{"compound": "aqueous cleavage of the Si-Cl bond of Si(OSiH3)(OH)2-Cl (a cluster model of SiO2 with leftover Cl) by acid hydrolysis with H3O⁺", "system": "associative attack at 1 molar etchant, with 3 more water molecules included explicitly", "method": "LC-ωPBE-D3(BJ)/SMD//B3LYP-D4", "remark": "this method missed its lab check; probably too high, as the hydronium must stay beside the bond", "Gibbs free energy of association of the separated reactants into the reactant complex at 25 °C [kJ mol⁻¹]": 33.9, "ΔG of TS1 for Si-O bond formation at 25 °C with respect to the separate reactants [kJ mol⁻¹]": 63.9, "Gibbs free energy change for forming the intermediate adduct from the separated reactants at 25 °C [kJ mol⁻¹]": 63.9, "Gibbs free energy ΔG at 25 °C of the second transition state, in which the Si–Cl bond breaks and H is transferred, referenced to infinitely separated reactants [kJ mol⁻¹]": 64.4, "product-complex free energy at 25 °C, referenced to the free reactants [kJ mol⁻¹]": 36.3}
{"compound": "4H-SiC", "space_group": "P63mc", "system": "C on Si's site next to P on Si's site, 4H polytype, charge +1, C1 symmetry, local vibrational mode: the 6th highest of 7, mostly of atoms other than the defect's C and P, in a phonon gap", "method": "DFT (r2SCAN)", "fraction of the mode's kinetic energy on one C atom 1.68 Å from the defect C (larger fraction of 2 such atoms)": 0.35, "proportion of the vibrational mode's kinetic energy localised on one carbon atom 1.72 Å from the defect's carbon": 0.10, "mode KE fraction on a C neighbor at 1.68 Å from the defect C (lower value of 2 such neighbors)": 0.08, "mode kinetic energy fraction on the defect C": 0.08, "proportion of the vibrational mode's kinetic energy localised on one carbon atom 1.67 Å from the defect's carbon": 0.06, "fraction of the mode's kinetic energy on a C atom 1.84 Å from the defect's P atom": 0.06}